Relaxed structures from a DFT study of HNMe2 adsorbed on α-quartz SiO2(0001) with 9.7 F per nm²

They can include metastable forms and reference structures, such as a clean host or a free molecule. Learned potentials proposed many of the starting structures, and made any amorphous part.

A slab (C2F14H21NO70Si35), relaxed in r2SCAN+rVV10 with the first 56 atoms held:
143
Lattice="12.8783 0 0 -6.4392 11.153 0 0 0 31" pbc="T T F"
O 4.898 0.035 5
H 0.004 0.703 5.009
O 0.299 1.628 5
H 8.283 2.296 5.009
O 8.578 3.221 5
H 3.683 3.89 5.009
O 3.978 4.815 5
H -0.916 5.483 5.009
O -0.621 6.408 5
H 7.363 7.076 5.009
O 7.658 8.001 5
H 2.764 8.669 5.009
O 3.058 9.595 5
H -1.836 10.263 5.009
H 6.634 0.006 5.192
H 2.035 1.599 5.192
H 10.314 3.192 5.192
H 5.714 4.786 5.192
H 1.115 6.379 5.192
H -3.485 7.972 5.192
H 4.794 9.565 5.192
O 7.541 0.274 5.441
O 2.942 1.867 5.441
O -1.658 3.46 5.441
O 6.621 5.053 5.441
O 2.022 6.647 5.441
O -2.578 8.24 5.441
O 5.701 9.833 5.441
Si 4.106 0.968 6.098
Si -0.493 2.562 6.098
Si 7.786 4.155 6.098
Si 3.187 5.748 6.098
Si -1.413 7.341 6.098
Si 6.866 8.935 6.098
Si 2.267 10.528 6.098
O 9.677 0.513 6.697
O 5.077 2.107 6.697
O 0.478 3.7 6.697
O 8.757 5.293 6.697
O 4.157 6.887 6.697
O -0.442 8.48 6.697
O -5.042 10.073 6.697
O -0.869 1.538 7.291
O 7.41 3.131 7.291
O 2.81 4.724 7.291
O -1.789 6.317 7.291
O 6.49 7.911 7.291
O 1.891 9.504 7.291
O -2.709 11.097 7.291
Si 10.744 0.739 7.89
Si 6.144 2.333 7.89
Si 1.545 3.926 7.89
Si -3.054 5.519 7.89
Si 5.224 7.113 7.89
Si 0.625 8.706 7.89
Si -3.974 10.299 7.89
O 6.62 0.92 8.506
O 2.036 2.513 8.488
O 10.327 4.107 8.486
O 5.721 5.7 8.488
O 1.122 7.295 8.491
O -3.48 8.884 8.481
O 4.8 10.479 8.481
O 10.048 1.575 9.089
O 5.447 3.172 9.085
O 0.86 4.762 9.093
O 9.124 6.35 9.085
O 4.536 7.953 9.091
O -0.073 9.538 9.09
O -4.679 11.135 9.078
Si 1.708 1.472 9.684
Si 10.001 3.073 9.684
Si 5.397 4.666 9.684
Si 0.81 6.257 9.689
Si -3.808 7.851 9.682
Si 4.507 9.451 9.694
Si -0.143 11.03 9.699
O 4.835 0.117 10.336
O 0.238 1.744 10.29
O 8.535 3.343 10.297
O 3.934 4.934 10.307
O -0.651 6.502 10.318
O 7.613 8.107 10.307
O 3.039 9.719 10.319
O -2.688 8.036 10.831
O 5.607 9.671 10.85
O 7.398 0.069 10.871
O 2.794 1.674 10.861
O -1.795 3.268 10.869
O 6.484 4.853 10.867
O 1.899 6.466 10.868
Si 4.065 0.928 11.511
Si -0.487 2.553 11.483
Si 7.79 4.145 11.484
Si 3.209 5.761 11.489
Si -1.408 7.33 11.479
Si 6.94 9.002 11.491
Si 2.281 10.539 11.483
O -4.932 10.107 12.041
O 9.666 0.534 12.109
O 5.051 2.078 12.101
O 0.495 3.684 12.092
O 8.756 5.269 12.125
O 4.185 6.892 12.096
O -0.431 8.46 12.104
O -0.87 1.549 12.686
O 7.404 3.109 12.662
O 2.813 4.755 12.69
O -1.792 6.331 12.69
O 6.496 7.999 12.689
O 1.897 9.529 12.691
O -2.762 11.116 12.73
Si 10.805 0.657 13.242
Si 6.178 2.254 13.226
Si 1.61 3.856 13.236
Si -2.981 5.417 13.244
Si 5.322 7.071 13.225
Si 0.711 8.606 13.221
F -3.599 8.603 13.434
Si -3.929 10.182 13.408
F 10.482 4.008 13.631
F 5.913 5.663 13.619
F 1.284 7.207 13.649
F 4.891 10.382 13.634
F 6.705 0.845 13.704
F 2.186 2.457 13.675
F -5.081 10.773 14.354
F 10.196 1.287 14.539
F 5.568 2.939 14.499
F 0.97 4.491 14.516
F 4.677 7.655 14.528
F 0.065 9.223 14.523
F 9.304 6.017 14.566
H -1.854 10.01 14.766
H 3.931 1.177 14.94
N -2.794 10.242 15.083
C 3.713 0.433 15.698
H -3.095 8.241 15.69
H 2.745 0.661 16.139
C -3.176 9.241 16.105
H -4.208 9.426 16.4
H 4.485 0.459 16.469
H -2.531 9.332 16.981

A slab (C2F14H21NO70Si35), relaxed in r2SCAN+rVV10 with the first 56 atoms held:
143
Lattice="12.8783 0 0 -6.4392 11.153 0 0 0 31" pbc="T T F"
O 4.898 0.035 5
H 0.004 0.703 5.009
O 0.299 1.628 5
H 8.283 2.296 5.009
O 8.578 3.221 5
H 3.683 3.89 5.009
O 3.978 4.815 5
H -0.916 5.483 5.009
O -0.621 6.408 5
H 7.363 7.076 5.009
O 7.658 8.001 5
H 2.764 8.669 5.009
O 3.058 9.595 5
H -1.836 10.263 5.009
H 6.634 0.006 5.192
H 2.035 1.599 5.192
H 10.314 3.192 5.192
H 5.714 4.786 5.192
H 1.115 6.379 5.192
H -3.485 7.972 5.192
H 4.794 9.565 5.192
O 7.541 0.274 5.441
O 2.942 1.867 5.441
O -1.658 3.46 5.441
O 6.621 5.053 5.441
O 2.022 6.647 5.441
O -2.578 8.24 5.441
O 5.701 9.833 5.441
Si 4.106 0.968 6.098
Si -0.493 2.562 6.098
Si 7.786 4.155 6.098
Si 3.187 5.748 6.098
Si -1.413 7.341 6.098
Si 6.866 8.935 6.098
Si 2.267 10.528 6.098
O 9.677 0.513 6.697
O 5.077 2.107 6.697
O 0.478 3.7 6.697
O 8.757 5.293 6.697
O 4.157 6.887 6.697
O -0.442 8.48 6.697
O -5.042 10.073 6.697
O -0.869 1.538 7.291
O 7.41 3.131 7.291
O 2.81 4.724 7.291
O -1.789 6.317 7.291
O 6.49 7.911 7.291
O 1.891 9.504 7.291
O -2.709 11.097 7.291
Si 10.744 0.739 7.89
Si 6.144 2.333 7.89
Si 1.545 3.926 7.89
Si -3.054 5.519 7.89
Si 5.224 7.113 7.89
Si 0.625 8.706 7.89
Si -3.974 10.299 7.89
O 6.644 0.93 8.51
O 2.052 2.512 8.479
O 10.321 4.106 8.482
O 5.718 5.701 8.49
O 1.121 7.293 8.486
O -3.47 8.882 8.461
O 4.756 10.476 8.515
O 10.05 1.58 9.086
O 5.448 3.173 9.088
O 0.854 4.756 9.09
O 9.129 6.355 9.087
O 4.522 7.941 9.091
O -0.075 9.549 9.075
O -4.663 11.133 9.094
Si 1.733 1.482 9.682
Si 9.999 3.075 9.681
Si 5.403 4.667 9.689
Si 0.791 6.257 9.685
Si -3.78 7.858 9.672
Si 4.443 9.429 9.709
Si -0.115 11.032 9.7
O 4.855 0.15 10.31
O 0.268 1.758 10.295
O 8.539 3.341 10.309
O 3.947 4.924 10.332
O -0.682 6.497 10.285
O 7.628 8.144 10.274
O 2.992 9.64 10.38
O 1.897 6.448 10.849
O -2.689 8.076 10.835
O 7.41 0.061 10.884
O 2.821 1.684 10.862
O -1.787 3.272 10.857
O 6.5 4.873 10.86
O 5.556 9.632 10.867
Si 4.12 0.966 11.491
Si -0.478 2.571 11.474
Si 7.811 4.176 11.484
Si 3.192 5.758 11.491
Si -1.351 7.406 11.457
Si 6.887 8.948 11.458
Si 2.23 10.461 11.556
O -0.329 8.517 11.967
O 9.676 0.443 12.14
O 5.104 2.092 12.107
O 0.488 3.699 12.108
O 8.787 5.311 12.084
O 4.169 6.889 12.117
O -5.048 10.098 12.082
O 6.534 7.91 12.648
O -0.865 1.545 12.658
O 7.419 3.178 12.693
O 2.804 4.77 12.712
O -1.787 6.427 12.678
O -2.722 11.124 12.693
O 1.816 9.518 12.794
Si 10.835 0.635 13.23
Si 6.218 2.282 13.248
Si 1.613 3.847 13.246
Si -2.957 5.491 13.214
Si 5.341 7.016 13.208
Si -3.928 10.226 13.233
Si 0.563 8.659 13.397
F 0.861 7.085 13.529
F 2.198 2.438 13.633
F 10.515 4.085 13.609
F 5.891 5.599 13.611
F -3.409 8.798 13.634
F 5.006 10.395 13.65
F 6.811 0.895 13.705
F -0.639 9.417 14.158
F 10.247 1.27 14.539
F 5.574 2.923 14.523
F 9.279 6.074 14.519
F 4.77 7.649 14.529
F -4.555 10.855 14.522
F 0.997 4.439 14.56
H 3.264 9.608 15.061
H 1.932 10.783 15.145
N 1.365 8.762 15.331
H 2.704 7.138 15.372
C 2.33 9.859 15.555
H 0.522 9.02 15.836
H 1.068 6.754 15.915
C 1.855 7.503 15.939
H 2.517 9.987 16.624
H 2.165 7.686 16.97
